Calculated properties

alpha-Al2O3 (R-3c), C on O's site, charge +3, spin 1/2, about C1 symmetry, nucleus: O with 1 C at 1.43 Å and 3 Al at 1.95 to 2.07 Å, 1.43 Å from the atom with the most spin
functional: HSE06
¹⁷O A_iso: -8.48 MHz
¹⁷O axial hyperfine parameter b with A∥ = a + 2b: -12.9 MHz
electric quadrupole interaction constant eQV_zz/h of O-17: -7.69 MHz
η_EFG: 0.23
N↑ − N↓ in the atom's Voronoi cell: 0.067 electrons
PAW-sphere s spin population of the atom: 0.001 electrons

β-Ga2O3 (C2/m), Fe on Ga's site, charge 0, spin 5/2, on the Ga site with 6 O at a mean 2.00 Å, about Cs symmetry, nucleus: O with 3 Ga at 1.86 to 2.07 Å and 1 Fe at 2.12 Å, 2.12 Å from the atom with the most spin, mean of 2 alike
functional: HSE06
¹⁷O A_iso: -9.30 MHz
¹⁷O axial hyperfine parameter b with A∥ = a + 2b: -2.61 MHz
electric quadrupole interaction constant eQV_zz/h of O-17: -2.62 MHz
η_EFG: 0.42
N↑ − N↓ in the atom's Voronoi cell: 0.071 electrons
PAW-sphere s spin population of the atom: 0.006 electrons

monoclinic hafnia (No. 14), Cu(Hf), charge +1, spin 1, about C1 symmetry, nucleus: O with 1 Cu at 1.80 Å and 2 Hf at 2.08 to 2.20 Å, 2.62 Å from the atom with the most spin
functional: PBEsol on HSE06 geometries
remark: a lower, rearranged state exists; the ground state is unsure
¹⁷O A_iso: -1.06 MHz
¹⁷O axial hyperfine parameter b with A∥ = a + 2b: -6.16 MHz
electric quadrupole interaction constant eQV_zz/h of O-17: -6.71 MHz
N↑ − N↓ in the atom's Voronoi cell: 0.080 electrons

alpha-quartz silicon dioxide, Li(i), charge 0, spin 1/2, about C1 symmetry, nucleus: O with 2 Si at 1.60 to 1.61 Å, 3.46 Å from the atom with the most spin
functional: PBEsol on HSE06 geometries
remark: this charge is never the stable one; its structure isn't quite that of the measured centre
¹⁷O A_iso: -23.3 MHz
¹⁷O axial hyperfine parameter b with A∥ = a + 2b: -1.16 MHz
electric quadrupole interaction constant eQV_zz/h of O-17: -5.21 MHz
N↑ − N↓ in the atom's Voronoi cell: 0.036 electrons

ordered Hf0.5Zr0.5O2 (No. 7), O(i), polar orthorhombic phase, Hf and Zr in alternate (001) planes, charge +1, spin 1/2, about C1 symmetry, nucleus: O with 2 Hf at 2.06 to 2.10 Å and 1 Zr at 2.19 Å, 3.4 Å from the atom with the most spin
functional: DD-PBE0 on HSE06 geometries
remark: this charge is never the stable one
¹⁷O A_iso: -4.57 MHz
¹⁷O axial hyperfine parameter b with A∥ = a + 2b: -4.22 MHz
electric quadrupole interaction constant eQV_zz/h of O-17: 1.74 MHz
N↑ − N↓ in the atom's Voronoi cell: 0.024 electrons

InGaZnO4 (P2/m), Al on Ga's site next to a vacancy of Zn, Ga and Zn ordered in rows, charge -1, spin 1/2, about C1 symmetry, nucleus: O with 2 Ga at 1.87 to 2.15 Å and 2 Zn at 2.00 to 2.03 Å, 2.54 Å from the atom with the most spin
functional: DD-PBE0 on HSE06 geometries
remark: this charge is never the stable one
¹⁷O A_iso: -10.2 MHz
¹⁷O axial hyperfine parameter b with A∥ = a + 2b: -12.6 MHz
electric quadrupole interaction constant eQV_zz/h of O-17: -2.74 MHz
N↑ − N↓ in the atom's Voronoi cell: 0.069 electrons

zincite (zinc(II) oxide), Si(Zn)–V(Zn) center, charge +2, spin 1, about Cs symmetry, nucleus: O with 3 Zn at 2.00 to 2.01 Å, with the most spin, mean of 2 alike
functional: DD-PBE0 on HSE06 geometries
¹⁷O A_iso: -25.6 MHz
¹⁷O axial hyperfine parameter b with A∥ = a + 2b: -62.0 MHz
electric quadrupole interaction constant eQV_zz/h of O-17: -13.1 MHz
N↑ − N↓ in the atom's Voronoi cell: 0.847 electrons

hexagonal La2O3 (P-3m1), Al on La's site, charge +1, spin 1/2, about Cs symmetry, nucleus: O with 1 Al at 1.80 Å and 3 La at 2.53 to 2.72 Å, 3.01 Å from the atom with the most spin, mean of 2 alike
functional: PBEsol on HSE06 geometries
¹⁷O A_iso: -3.23 MHz
¹⁷O axial hyperfine parameter b with A∥ = a + 2b: -10.1 MHz
electric quadrupole interaction constant eQV_zz/h of O-17: -1.23 MHz
N↑ − N↓ in the atom's Voronoi cell: 0.066 electrons

Si2N2O (Cmc21), Zn on Si's site, charge -1, spin 1/2, about C1 symmetry, nucleus: O with 2 Si at 1.62 to 1.63 Å, 2.66 Å from the atom with the most spin
functional: PBEsol on HSE06 geometries
¹⁷O A_iso: -7.18 MHz
¹⁷O axial hyperfine parameter b with A∥ = a + 2b: -3.88 MHz
electric quadrupole interaction constant eQV_zz/h of O-17: -4.75 MHz
N↑ − N↓ in the atom's Voronoi cell: 0.022 electrons

anatase titania, Al(Ti)–V(O) center, charge +2, spin 1/2, about C1 symmetry, nucleus: O with 3 Ti at 1.92 to 2.00 Å, 2.73 Å from the atom with the most spin
functional: r2SCAN on HSE06 geometries
remark: the defect's images may have set the spin's place; in a test radical the isotropic part was over 25% off the all-electron value
¹⁷O A_iso: -9.92 MHz
¹⁷O axial hyperfine parameter b with A∥ = a + 2b: -7.44 MHz

baddeleyite (zirconium dioxide), C(O), charge -1, spin 1/2, on the O site with 4 Zr at a mean 2.21 Å, about C1 symmetry, nucleus: O with 4 Zr at 2.16 to 2.25 Å, 2.69 Å from the atom with the most spin
functional: PBEsol on HSE06 geometries
remark: this charge is never the stable one
¹⁷O A_iso: -6.98 MHz
¹⁷O axial hyperfine parameter b with A∥ = a + 2b: -5.90 MHz
electric quadrupole interaction constant eQV_zz/h of O-17: -0.68 MHz
N↑ − N↓ in the atom's Voronoi cell: 0.039 electrons

zircon-type hafnium orthosilicate, V(Hf), charge -1, spin 1/2, about C1 symmetry, nucleus: O with 1 Si at 1.69 Å and 1 Hf at 2.36 Å, with the most spin
functional: HSE06
remark: this charge is never the stable one
¹⁷O A_iso: -40.8 MHz
¹⁷O axial hyperfine parameter b with A∥ = a + 2b: -130 MHz
electric quadrupole interaction constant eQV_zz/h of O-17: -14.7 MHz
η_EFG: 0.37
N↑ − N↓ in the atom's Voronoi cell: 0.882 electrons
PAW-sphere s spin population of the atom: 0.011 electrons